vdW-DF-cx run on Nb (Fddd) finished: average DOS within approximately ±0.2 eV of the Fermi level = 1.118 states/eV per atom, avg. Fermi velocity v_F = 5.656 10⁵ m/s
DFT-HSE06 run on tetragonal Ca2CuNiGe2 (P-4m2, tetragonal) finished: average DOS within approximately ±0.2 eV of the Fermi level = 0.394 states/eV per atom, Hill-averaged shear modulus G_H = 38.26 GPa, E_Hill = 95.00 GPa, elastic modulus C11 = 135.8 GPa, elastic modulus C12 = 20.18 GPa, elastic modulus C13 = 37.35 GPa
optB88-vdW run on hexagonal TaZrVN3 (P-6, hexagonal) finished: average DOS within approximately ±0.2 eV of the Fermi level = 0.403 states/eV per atom
WC run on orthorhombic TiIr2 (Cmmm, orthorhombic) finished: average DOS within approximately ±0.2 eV of the Fermi level = 0.594 states/eV per atom
DFT-r2SCAN run on hexagonal SrAgP (P-6m2, hexagonal), constrained to the SrPdP lattice finished: average DOS within approximately ±0.2 eV of the Fermi level = 0.297 states/eV per atom, avg. Fermi velocity v_F = 3.924 10⁵ m/s, intraband plasma frequency ω_p (isotropic average) = 2.625 eV, bare in-plane plasma frequency ω_p,ab = 2.932 eV, c-axis unscreened plasma energy = 1.865 eV, direction-averaged ρλ = 36.62 10⁻¹⁶ Ω m²
DFT-PBEsol run on rhombohedral KIrS2 (R-3m, rhombohedral) finished: average DOS within approximately ±0.2 eV of the Fermi level = 0.231 states/eV per atom, avg. Fermi velocity v_F = 2.292 10⁵ m/s
PBEsol+SOC run on TiCu3 (Pm-3m), on the lattice of TiPd3 finished: average DOS within approximately ±0.2 eV of the Fermi level = 1.455 states/eV per atom, highest spin magnetic moment among all atomic sites = 0.789 μB, highest atom-resolved orbital moment m_L in absolute value = 0.009 μB
DFT-PBEsol run on CuGePS (R3m), +1.12% shear strain between [1-100] and [11-20] finished: average DOS within approximately ±0.2 eV of the Fermi level = 0.085 states/eV per atom, E_strain = 0.252 meV atom⁻¹, shear stress = 0.401 GPa
WC run on Y2SbO2 (I4/mmm) finished: average DOS within approximately ±0.2 eV of the Fermi level = 0.134 states/eV per atom
DFT-r2SCAN run on orthorhombic BiInSb2S6 (Imm2, orthorhombic) finished: average DOS within approximately ±0.2 eV of the Fermi level = 0.352 states/eV per atom
DFT (LDA) run on tetragonal In3BN2P2 (P-4m2, tetragonal) finished: average DOS within approximately ±0.2 eV of the Fermi level = 0.120 states/eV per atom
LDA (VWN) run on monoclinic GaIn3As4 (P2/m, monoclinic) finished: average DOS within approximately ±0.2 eV of the Fermi level = 0.420 states/eV per atom
HISS run on tetragonal BaMgAu (P4/nmm, tetragonal) (remark: doubtful: it relaxed to a cell whose proportions differ from the given one's by over 8%) finished: average DOS within approximately ±0.2 eV of the Fermi level = 0.714 states/eV per atom
OFR2 run on tetragonal WCo (P4/mmm, tetragonal) finished: average DOS within approximately ±0.2 eV of the Fermi level = 0.553 states/eV per atom, avg. Fermi velocity v_F = 5.613 10⁵ m/s
optB88-vdW run on monoclinic LiAuSb2 (C2/m, monoclinic) finished: average DOS within approximately ±0.2 eV of the Fermi level = 0.417 states/eV per atom, avg. Fermi velocity v_F = 7.033 10⁵ m/s
rSCAN run on tetragonal In3Au4Zn (P4/mmm, tetragonal), constrained to the Mg3Au4Zn lattice finished: average DOS within approximately ±0.2 eV of the Fermi level = 0.307 states/eV per atom